First-principles data

When a (112̄0) slab of ordered In₀.₅Ga₀.₅P [No. 166] (d_slab = 9.9 Å) is calculated with WC, the EA is 4.01 eV.
We ran r2SCAN on Bi_Ge in a sheet of Ge₂AlTaO₆ (substituted fraction x = 1/6) (remark: doubtful) and found that its EA is 2.95 eV.
When a 2D sheet of PtSe₂ [No. 166] (layer count 1) is calculated with MS-PBEl, the EA is 4.08 eV.
We ran PBEsol on the (100) surface of MgPbS2 [C2/m] (5.6 Å film) and found that its EA is 2.98 eV.